Computed values

Pt$_{5}$GaSb (P4/mmm) / r2SCAN / Fermi-level DOS projected onto Pt 5d orbitals (per eV per Pt atom) 0.16 / Fermi-level DOS projected onto Ga 4s orbitals (per eV per Ga atom) 0.005 / Fermi-level DOS projected onto Ga 4p orbitals (per eV per Ga atom) 0.10 / Fermi-level DOS projected onto Sb 5s orbitals (per eV per Sb atom) 0.006 / Fermi-level DOS projected onto Sb 5p orbitals (per eV per Sb atom) 0.039
Ca$_{5}$(AsO$_{4}$)$_{3}$(O$_{2}$) (P6$_{3}$/m) / r2SCAN / Fermi-level DOS projected onto Ca 3d orbitals (per eV per Ca atom) 0.010 / Fermi-level DOS projected onto As 4s orbitals (per eV per As atom) 0.00 / Fermi-level DOS projected onto As 4p orbitals (per eV per As atom) 0.00 / Fermi-level DOS projected onto O 2p orbitals (per eV per O atom) 0.073
SmCr$_{4}$Al$_{8}$ (I4/mmm) / r2SCAN / Fermi-level DOS projected onto Sm 5d orbitals (per eV per Sm atom) 0.41 / Fermi-level DOS projected onto Cr 3d orbitals (per eV per Cr atom) 0.39 / Fermi-level DOS projected onto Al 3p orbitals (per eV per Al atom) 0.14
Ti$_{3}$MnRu$_{2}$ (P4/mmm) / r2SCAN / Fermi-level DOS projected onto Ti 3d orbitals (per eV per Ti atom) 0.25 / Fermi-level DOS projected onto Mn 3d orbitals (per eV per Mn atom) 0.52 / Fermi-level DOS projected onto Ru 4d orbitals (per eV per Ru atom) 0.099
CsRb2ZnF6 (P21/c) / r2SCAN / Fermi-level DOS projected onto Zn 3d orbitals (per eV per Zn atom) 1.61 / Fermi-level DOS projected onto F 2p orbitals (per eV per F atom) 0.81
Ca$_{2}$Au$_{4}$ZnSn$_{3}$ (P$\bar{4}$m2) / r2SCAN / Fermi-level DOS projected onto Ca 3d orbitals (per eV per Ca atom) 0.42 / Fermi-level DOS projected onto Au 5d orbitals (per eV per Au atom) 0.10 / Fermi-level DOS projected onto Zn 3d orbitals (per eV per Zn atom) 0.007 / Fermi-level DOS projected onto Sn 5s orbitals (per eV per Sn atom) 0.041 / Fermi-level DOS projected onto Sn 5p orbitals (per eV per Sn atom) 0.54
CaMg5Pt2 (Immm) / r2SCAN / Fermi-level DOS projected onto Ca 3d orbitals (per eV per Ca atom) 0.55 / Fermi-level DOS projected onto Pt 5d orbitals (per eV per Pt atom) 0.18
BaNi2Ga (R-3m) / r2SCAN / Fermi-level DOS projected onto Ba 5d orbitals (per eV per Ba atom) 0.30 / Fermi-level DOS projected onto Ni 3d orbitals (per eV per Ni atom) 0.46 / Fermi-level DOS projected onto Ga 4s orbitals (per eV per Ga atom) 0.024 / Fermi-level DOS projected onto Ga 4p orbitals (per eV per Ga atom) 0.41
ZrNb$_{3}$Mn$_{8}$ (Cm) / r2SCAN / Fermi-level DOS projected onto Zr 4d orbitals (per eV per Zr atom) 0.76 / Fermi-level DOS projected onto Nb 4d orbitals (per eV per Nb atom) 0.91 / Fermi-level DOS projected onto Mn 3d orbitals (per eV per Mn atom) 0.53
GdPtGe (Pnma) / r2SCAN / Fermi-level DOS projected onto Gd 5d orbitals (per eV per Gd atom) 0.48 / Fermi-level DOS projected onto Gd 4f orbitals (per eV per Gd atom) 0.040 / Fermi-level DOS projected onto Pt 5d orbitals (per eV per Pt atom) 0.26 / Fermi-level DOS projected onto Ge 4s orbitals (per eV per Ge atom) 0.030 / Fermi-level DOS projected onto Ge 4p orbitals (per eV per Ge atom) 0.41
CaYS$_{2}$ (P4/mmm) / r2SCAN / Fermi-level DOS projected onto Ca 3d orbitals (per eV per Ca atom) 0.23 / Fermi-level DOS projected onto Y 4d orbitals (per eV per Y atom) 0.72 / Fermi-level DOS projected onto S 3p orbitals (per eV per S atom) 0.049
BaCeI$_{4}$ (C2/c) / r2SCAN+U / Fermi-level DOS projected onto Ba 5d orbitals (per eV per Ba atom) 0.019 / Fermi-level DOS projected onto Ce 5d orbitals (per eV per Ce atom) 0.38 / Fermi-level DOS projected onto Ce 4f orbitals (per eV per Ce atom) 2.69 / Fermi-level DOS projected onto I 5p orbitals (per eV per I atom) 0.007
CaPd4In (F-43m) / r2SCAN / Fermi-level DOS projected onto Ca 3d orbitals (per eV per Ca atom) 0.12 / Fermi-level DOS projected onto Pd 4d orbitals (per eV per Pd atom) 0.47 / Fermi-level DOS projected onto In 5s orbitals (per eV per In atom) 0.082 / Fermi-level DOS projected onto In 5p orbitals (per eV per In atom) 0.23
MgIn$_{2}$ (Immm) / r2SCAN / Fermi-level DOS projected onto In 5s orbitals (per eV per In atom) 0.12 / Fermi-level DOS projected onto In 5p orbitals (per eV per In atom) 0.35
Fe$_{2}$Al$_{3}$ (I4/mmm) / r2SCAN / Fermi-level DOS projected onto Fe 3d orbitals (per eV per Fe atom) 0.98 / Fermi-level DOS projected onto Al 3p orbitals (per eV per Al atom) 0.17
Ca$_{8}$In (I4/mmm) / r2SCAN / Fermi-level DOS projected onto Ca 3d orbitals (per eV per Ca atom) 0.52 / Fermi-level DOS projected onto In 5s orbitals (per eV per In atom) 0.010 / Fermi-level DOS projected onto In 5p orbitals (per eV per In atom) 0.48
MgPdZnIn (Pmmm) / r2SCAN / Fermi-level DOS projected onto Pd 4d orbitals (per eV per Pd atom) 0.19 / Fermi-level DOS projected onto Zn 3d orbitals (per eV per Zn atom) 0.007 / Fermi-level DOS projected onto In 5s orbitals (per eV per In atom) 0.12 / Fermi-level DOS projected onto In 5p orbitals (per eV per In atom) 0.39
Y$_{4}$PuSe$_{5}$ (Immm) / r2SCAN / Fermi-level DOS projected onto Y 4d orbitals (per eV per Y atom) 0.73 / Fermi-level DOS projected onto Pu 6d orbitals (per eV per Pu atom) 0.40 / Fermi-level DOS projected onto Pu 5f orbitals (per eV per Pu atom) 1.41 / Fermi-level DOS projected onto Se 4p orbitals (per eV per Se atom) 0.077
La$_{3}$Y$_{2}$Ge$_{3}$ (P6$_{3}$/mcm) / r2SCAN / Fermi-level DOS projected onto La 5d orbitals (per eV per La atom) 0.77 / Fermi-level DOS projected onto La 4f orbitals (per eV per La atom) 0.056 / Fermi-level DOS projected onto Y 4d orbitals (per eV per Y atom) 0.81 / Fermi-level DOS projected onto Ge 4s orbitals (per eV per Ge atom) 0.008 / Fermi-level DOS projected onto Ge 4p orbitals (per eV per Ge atom) 0.11
Cs$_{3}$Pa$_{3}$ZrTe$_{8}$ (R$\bar{3}$m) / r2SCAN+rVV10 / Fermi-level DOS projected onto Pa 6d orbitals (per eV per Pa atom) 0.57 / Fermi-level DOS projected onto Pa 5f orbitals (per eV per Pa atom) 1.39 / Fermi-level DOS projected onto Zr 4d orbitals (per eV per Zr atom) 1.12 / Fermi-level DOS projected onto Te 5s orbitals (per eV per Te atom) 0.004 / Fermi-level DOS projected onto Te 5p orbitals (per eV per Te atom) 0.051
Fe$_{3}$Rh$_{3}$Pd$_{2}$ (Immm) / r2SCAN / Fermi-level DOS projected onto Fe 3d orbitals (per eV per Fe atom) 0.62 / Fermi-level DOS projected onto Rh 4d orbitals (per eV per Rh atom) 0.29 / Fermi-level DOS projected onto Pd 4d orbitals (per eV per Pd atom) 0.45
AgMnTeO$_{6}$ (P$\bar{3}$1c) / r2SCAN / Fermi-level DOS projected onto Ag 4d orbitals (per eV per Ag atom) 1.17 / Fermi-level DOS projected onto Mn 3d orbitals (per eV per Mn atom) 0.20 / Fermi-level DOS projected onto Te 5s orbitals (per eV per Te atom) 0.005 / Fermi-level DOS projected onto Te 5p orbitals (per eV per Te atom) 0.028 / Fermi-level DOS projected onto O 2p orbitals (per eV per O atom) 0.19
IrCu3Zn (P21/m) / r2SCAN / Fermi-level DOS projected onto Ir 5d orbitals (per eV per Ir atom) 0.78 / Fermi-level DOS projected onto Cu 3d orbitals (per eV per Cu atom) 0.16 / Fermi-level DOS projected onto Zn 3d orbitals (per eV per Zn atom) 0.011
V$_{3}$Cr$_{2}$Ga (P4/mmm) / r2SCAN / Fermi-level DOS projected onto V 3d orbitals (per eV per V atom) 0.90 / Fermi-level DOS projected onto Cr 3d orbitals (per eV per Cr atom) 0.39 / Fermi-level DOS projected onto Ga 4s orbitals (per eV per Ga atom) 0.022 / Fermi-level DOS projected onto Ga 4p orbitals (per eV per Ga atom) 0.12
TiNb$_{3}$Al$_{4}$ (Pmn2$_{1}$) / r2SCAN / Fermi-level DOS projected onto Ti 3d orbitals (per eV per Ti atom) 1.07 / Fermi-level DOS projected onto Nb 4d orbitals (per eV per Nb atom) 0.98 / Fermi-level DOS projected onto Al 3p orbitals (per eV per Al atom) 0.15
CeRhIn (P$\bar{6}$2m) / r2SCAN / Fermi-level DOS projected onto Ce 5d orbitals (per eV per Ce atom) 0.67 / Fermi-level DOS projected onto Ce 4f orbitals (per eV per Ce atom) 2.91 / Fermi-level DOS projected onto Rh 4d orbitals (per eV per Rh atom) 0.34 / Fermi-level DOS projected onto In 5s orbitals (per eV per In atom) 0.040 / Fermi-level DOS projected onto In 5p orbitals (per eV per In atom) 0.52
HfZrZnAl (I$\bar{4}$m2) / r2SCAN / Fermi-level DOS projected onto Hf 5d orbitals (per eV per Hf atom) 1.06 / Fermi-level DOS projected onto Zr 4d orbitals (per eV per Zr atom) 1.26 / Fermi-level DOS projected onto Zn 3d orbitals (per eV per Zn atom) 0.016 / Fermi-level DOS projected onto Al 3p orbitals (per eV per Al atom) 0.26
RhIr$_{5}$Ga$_{6}$ (Cmmm) / r2SCAN / Fermi-level DOS projected onto Rh 4d orbitals (per eV per Rh atom) 0.66 / Fermi-level DOS projected onto Ir 5d orbitals (per eV per Ir atom) 0.40 / Fermi-level DOS projected onto Ga 4s orbitals (per eV per Ga atom) 0.060 / Fermi-level DOS projected onto Ga 4p orbitals (per eV per Ga atom) 0.10
LaMg$_{2}$N$_{2}$ (P$\bar{3}$m1) / r2SCAN / Fermi-level DOS projected onto La 5d orbitals (per eV per La atom) 0.90 / Fermi-level DOS projected onto La 4f orbitals (per eV per La atom) 0.14 / Fermi-level DOS projected onto N 2p orbitals (per eV per N atom) 0.084
CuCoPdS$_{4}$ (Imma) / r2SCAN / Fermi-level DOS projected onto Cu 3d orbitals (per eV per Cu atom) 0.053 / Fermi-level DOS projected onto Pd 4d orbitals (per eV per Pd atom) 0.020 / Fermi-level DOS projected onto Co 3d orbitals (per eV per Co atom) 0.013 / Fermi-level DOS projected onto S 3p orbitals (per eV per S atom) 0.046
LaAu$_{4}$Al (Cmmm) / r2SCAN / Fermi-level DOS projected onto La 5d orbitals (per eV per La atom) 0.80 / Fermi-level DOS projected onto La 4f orbitals (per eV per La atom) 0.10 / Fermi-level DOS projected onto Au 5d orbitals (per eV per Au atom) 0.091 / Fermi-level DOS projected onto Al 3p orbitals (per eV per Al atom) 0.48
VW (P2$_{1}$/m) / r2SCAN / Fermi-level DOS projected onto V 3d orbitals (per eV per V atom) 1.14 / Fermi-level DOS projected onto W 5d orbitals (per eV per W atom) 0.42